{"formula": "Ni3CuC", "sg": "No. 221", "xc": "r2SCAN", "electric field gradient Vzz at Ni [×10²¹ V/m²]": 3.68, "nickel electric field gradient (EFG) asymmetry parameter": 0.00, "magnitude of CQ(Ni) [MHz]": 14.4, "max. NQR freq. (Ni) [MHz]": 7.21, "electric field gradient Vzz at Cu [×10²¹ V/m²]": 0.00, "electric field gradient Vzz at C [×10²¹ V/m²]": 0.00}
{"formula": "CsHfHTe2", "sg": "No. 11", "xc": "r2SCAN+rVV10", "electric field gradient Vzz at Cs [×10²¹ V/m²]": -5.92, "cesium electric field gradient (EFG) asymmetry parameter": 0.58, "magnitude of CQ(Cs) [MHz]": 0.491, "max. NQR freq. (Cs) [MHz]": 0.102, "electric field gradient Vzz at Hf [×10²¹ V/m²]": -20.6, "hafnium electric field gradient (EFG) asymmetry parameter": 0.18}
{"formula": "SrRhIrB2", "sg": "No. 119", "xc": "r2SCAN", "electric field gradient Vzz at Sr [×10²¹ V/m²]": -8.74, "strontium electric field gradient (EFG) asymmetry parameter": 0.00, "magnitude of CQ(Sr) [MHz]": 64.5, "max. NQR freq. (Sr) [MHz]": 10.7, "electric field gradient Vzz at Rh [×10²¹ V/m²]": 10.2, "rhodium electric field gradient (EFG) asymmetry parameter": 0.00}
{"formula": "CsMnNpS3", "sg": "No. 11", "xc": "r2SCAN+rVV10", "electric field gradient Vzz at Cs [×10²¹ V/m²]": -6.43, "cesium electric field gradient (EFG) asymmetry parameter": 0.65, "magnitude of CQ(Cs) [MHz]": 0.533, "max. NQR freq. (Cs) [MHz]": 0.109, "electric field gradient Vzz at Mn [×10²¹ V/m²]": -3.28, "manganese electric field gradient (EFG) asymmetry parameter": 0.79}
{"formula": "BaAg2SiTeSe3", "sg": "Cm", "xc": "r2SCAN+rVV10", "electric field gradient Vzz at Si [×10²¹ V/m²]": 0.85, "silicon electric field gradient (EFG) asymmetry parameter": 0.74, "electric field gradient Vzz at Te [×10²¹ V/m²]": 36.6, "tellurium electric field gradient (EFG) asymmetry parameter": 0.74}
{"formula": "GeH3SBr3", "sg": "No. 7", "xc": "r2SCAN+rVV10", "electric field gradient Vzz at Ge [×10²¹ V/m²]": -4.69, "germanium electric field gradient (EFG) asymmetry parameter": 0.40, "magnitude of CQ(Ge) [MHz]": 22.2, "max. NQR freq. (Ge) [MHz]": 3.66, "electric field gradient Vzz at S [×10²¹ V/m²]": -12.7, "sulfur electric field gradient (EFG) asymmetry parameter": 0.29}
{"formula": "Sc2TeS2", "sg": "Immm", "xc": "r2SCAN+rVV10", "electric field gradient Vzz at Sc [×10²¹ V/m²]": 0.75, "scandium electric field gradient (EFG) asymmetry parameter": 0.52, "magnitude of CQ(Sc) [MHz]": 3.99, "max. NQR freq. (Sc) [MHz]": 0.832, "electric field gradient Vzz at Te [×10²¹ V/m²]": -8.59, "tellurium electric field gradient (EFG) asymmetry parameter": 0.30}
{"formula": "AgGa", "sg": "No. 62", "xc": "r2SCAN", "electric field gradient Vzz at Ag [×10²¹ V/m²]": -4.19, "silver electric field gradient (EFG) asymmetry parameter": 0.27, "electric field gradient Vzz at Ga [×10²¹ V/m²]": -4.52, "gallium electric field gradient (EFG) asymmetry parameter": 0.67, "magnitude of CQ(Ga) [MHz]": 18.7, "max. NQR freq. (Ga) [MHz]": 10.0}
{"formula": "Sc2HfTe4", "sg": "C2/m", "xc": "r2SCAN+rVV10", "electric field gradient Vzz at Sc [×10²¹ V/m²]": -2.44, "scandium electric field gradient (EFG) asymmetry parameter": 0.01, "magnitude of CQ(Sc) [MHz]": 13.0, "max. NQR freq. (Sc) [MHz]": 2.79, "electric field gradient Vzz at Hf [×10²¹ V/m²]": -18.5, "hafnium electric field gradient (EFG) asymmetry parameter": 0.83}
{"formula": "LaSi3", "sg": "Cmcm", "xc": "r2SCAN", "electric field gradient Vzz at La [×10²¹ V/m²]": 3.90, "lanthanum electric field gradient (EFG) asymmetry parameter": 0.24, "magnitude of CQ(La) [MHz]": 19.4, "max. NQR freq. (La) [MHz]": 4.14}
{"formula": "Ti4AlCN2", "sg": "No. 194", "xc": "r2SCAN", "electric field gradient Vzz at N [×10²¹ V/m²]": 0.08, "nitrogen electric field gradient (EFG) asymmetry parameter": 0.00, "magnitude of CQ(N) [MHz]": 0.039, "max. NQR freq. (N) [MHz]": 0.029}
{"formula": "YSc2Ru2", "sg": "No. 127", "xc": "r2SCAN", "electric field gradient Vzz at Y [×10²¹ V/m²]": 10.4, "yttrium electric field gradient (EFG) asymmetry parameter": 0.00, "electric field gradient Vzz at Sc [×10²¹ V/m²]": 1.09, "scandium electric field gradient (EFG) asymmetry parameter": 0.12, "magnitude of CQ(Sc) [MHz]": 5.77, "max. NQR freq. (Sc) [MHz]": 1.24}
{"formula": "Pb2RhF7", "sg": "P21/c", "xc": "r2SCAN", "electric field gradient Vzz at Rh [×10²¹ V/m²]": -2.12, "rhodium electric field gradient (EFG) asymmetry parameter": 0.89}
{"formula": "CaIrAl5", "sg": "No. 123", "xc": "r2SCAN", "electric field gradient Vzz at Ca [×10²¹ V/m²]": 0.04}
{"formula": "NaLi2BP2O8", "sg": "No. 2", "xc": "r2SCAN", "electric field gradient Vzz at Na [×10²¹ V/m²]": -1.00, "sodium electric field gradient (EFG) asymmetry parameter": 0.07, "magnitude of CQ(Na) [MHz]": 2.51, "max. NQR freq. (Na) [MHz]": 1.26, "electric field gradient Vzz at B [×10²¹ V/m²]": 0.31, "boron electric field gradient (EFG) asymmetry parameter": 0.65}
{"formula": "Ba2AgInO4", "sg": "P4/mmm", "xc": "r2SCAN", "electric field gradient Vzz at Ag [×10²¹ V/m²]": -24.0, "silver electric field gradient (EFG) asymmetry parameter": 0.00, "electric field gradient Vzz at Ba [×10²¹ V/m²]": 11.9, "barium electric field gradient (EFG) asymmetry parameter": 0.00, "magnitude of CQ(Ba) [MHz]": 67.9, "max. NQR freq. (Ba) [MHz]": 33.9}
{"formula": "LaTaIr2Al", "sg": "I-4m2", "xc": "r2SCAN", "electric field gradient Vzz at La [×10²¹ V/m²]": 9.97, "lanthanum electric field gradient (EFG) asymmetry parameter": 0.00, "magnitude of CQ(La) [MHz]": 49.6, "max. NQR freq. (La) [MHz]": 10.6, "electric field gradient Vzz at Ta [×10²¹ V/m²]": 10.3, "tantalum electric field gradient (EFG) asymmetry parameter": 0.00}
{"formula": "Ag3SF", "sg": "No. 146", "xc": "r2SCAN", "electric field gradient Vzz at F [×10²¹ V/m²]": -4.85, "fluorine electric field gradient (EFG) asymmetry parameter": 0.00}
{"formula": "ZrAl2Ge", "sg": "No. 139", "xc": "r2SCAN", "electric field gradient Vzz at Zr [×10²¹ V/m²]": -4.53, "zirconium electric field gradient (EFG) asymmetry parameter": 0.00, "magnitude of CQ(Zr) [MHz]": 19.3, "max. NQR freq. (Zr) [MHz]": 5.79, "electric field gradient Vzz at Al [×10²¹ V/m²]": 0.41, "aluminum electric field gradient (EFG) asymmetry parameter": 0.00}
{"formula": "TlYTe2", "sg": "No. 166", "xc": "r2SCAN+rVV10", "electric field gradient Vzz at Tl [×10²¹ V/m²]": -3.22, "thallium electric field gradient (EFG) asymmetry parameter": 0.00, "electric field gradient Vzz at Y [×10²¹ V/m²]": -0.39, "yttrium electric field gradient (EFG) asymmetry parameter": 0.00, "electric field gradient Vzz at Te [×10²¹ V/m²]": 3.35, "tellurium electric field gradient (EFG) asymmetry parameter": 0.00}
{"formula": "ThVB4", "sg": "No. 65", "xc": "r2SCAN", "electric field gradient Vzz at Th [×10²¹ V/m²]": 11.1, "thorium electric field gradient (EFG) asymmetry parameter": 0.50, "magnitude of CQ(Th) [MHz]": 834, "max. NQR freq. (Th) [MHz]": 239, "electric field gradient Vzz at V [×10²¹ V/m²]": -1.56, "vanadium electric field gradient (EFG) asymmetry parameter": 0.10}
{"formula": "LaMgReO6", "sg": "No. 149", "xc": "r2SCAN", "electric field gradient Vzz at La [×10²¹ V/m²]": -4.55, "lanthanum electric field gradient (EFG) asymmetry parameter": 0.00, "magnitude of CQ(La) [MHz]": 22.7, "max. NQR freq. (La) [MHz]": 4.85, "electric field gradient Vzz at Mg [×10²¹ V/m²]": 0.143, "magnesium electric field gradient (EFG) asymmetry parameter": 0.00}
{"formula": "Sc6Zr2O", "sg": "No. 12", "xc": "r2SCAN", "electric field gradient Vzz at Zr [×10²¹ V/m²]": 7.09, "zirconium electric field gradient (EFG) asymmetry parameter": 0.64, "magnitude of CQ(Zr) [MHz]": 30.2, "max. NQR freq. (Zr) [MHz]": 8.47, "electric field gradient Vzz at O [×10²¹ V/m²]": 0.88, "oxygen electric field gradient (EFG) asymmetry parameter": 0.96}
{"formula": "PbN2I2", "sg": "C2/m", "xc": "r2SCAN+rVV10", "electric field gradient Vzz at Pb [×10²¹ V/m²]": 0.88, "lead electric field gradient (EFG) asymmetry parameter": 0.24, "electric field gradient Vzz at N [×10²¹ V/m²]": -11.5, "nitrogen electric field gradient (EFG) asymmetry parameter": 0.00, "magnitude of CQ(N) [MHz]": 5.69, "max. NQR freq. (N) [MHz]": 4.27}
{"formula": "C9H8N4O2S", "sg": "P-1", "xc": "r2SCAN+rVV10", "electric field gradient Vzz at S [×10²¹ V/m²]": 16.3, "sulfur electric field gradient (EFG) asymmetry parameter": 0.81, "magnitude of CQ(S) [MHz]": 27.3, "max. NQR freq. (S) [MHz]": 15.1}
{"formula": "ScHfNi", "sg": "No. 62", "xc": "r2SCAN", "electric field gradient Vzz at Sc [×10²¹ V/m²]": -1.40, "scandium electric field gradient (EFG) asymmetry parameter": 0.10, "magnitude of CQ(Sc) [MHz]": 7.44, "max. NQR freq. (Sc) [MHz]": 1.59, "electric field gradient Vzz at Hf [×10²¹ V/m²]": 12.3, "hafnium electric field gradient (EFG) asymmetry parameter": 0.04}
{"formula": "Pd6BP", "sg": "No. 148", "xc": "r2SCAN", "electric field gradient Vzz at B [×10²¹ V/m²]": 0.14, "boron electric field gradient (EFG) asymmetry parameter": 0.00, "magnitude of CQ(B) [MHz]": 0.140, "max. NQR freq. (B) [MHz]": 0.070, "electric field gradient Vzz at P [×10²¹ V/m²]": 2.34, "phosphorus electric field gradient (EFG) asymmetry parameter": 0.00}
{"formula": "CoRhF6", "sg": "No. 5", "xc": "r2SCAN+U", "electric field gradient Vzz at Co [×10²¹ V/m²]": 8.36, "cobalt electric field gradient (EFG) asymmetry parameter": 0.12, "magnitude of CQ(Co) [MHz]": 84.9, "max. NQR freq. (Co) [MHz]": 18.2, "electric field gradient Vzz at Rh [×10²¹ V/m²]": -20.9, "rhodium electric field gradient (EFG) asymmetry parameter": 0.37}
{"formula": "SiSeS", "sg": "No. 12", "xc": "r2SCAN+rVV10", "electric field gradient Vzz at Si [×10²¹ V/m²]": 0.32, "silicon electric field gradient (EFG) asymmetry parameter": 0.92, "electric field gradient Vzz at Se [×10²¹ V/m²]": -32.1, "selenium electric field gradient (EFG) asymmetry parameter": 0.46, "electric field gradient Vzz at S [×10²¹ V/m²]": -12.6, "sulfur electric field gradient (EFG) asymmetry parameter": 0.64}
{"formula": "SrReO2N", "sg": "No. 51", "xc": "r2SCAN", "electric field gradient Vzz at Sr [×10²¹ V/m²]": -1.31, "strontium electric field gradient (EFG) asymmetry parameter": 0.66, "magnitude of CQ(Sr) [MHz]": 9.64, "max. NQR freq. (Sr) [MHz]": 1.55, "electric field gradient Vzz at Re [×10²¹ V/m²]": 14.0, "rhenium electric field gradient (EFG) asymmetry parameter": 0.39}
{"formula": "Li8PdO6", "sg": "No. 148", "xc": "r2SCAN", "electric field gradient Vzz at O [×10²¹ V/m²]": 12.2, "oxygen electric field gradient (EFG) asymmetry parameter": 0.09, "magnitude of CQ(O) [MHz]": 7.54, "max. NQR freq. (O) [MHz]": 2.26}
{"formula": "Pd4Zn", "sg": "No. 43", "xc": "r2SCAN", "electric field gradient Vzz at Zn [×10²¹ V/m²]": 1.03, "zinc electric field gradient (EFG) asymmetry parameter": 0.16, "magnitude of CQ(Zn) [MHz]": 3.04, "max. NQR freq. (Zn) [MHz]": 0.906}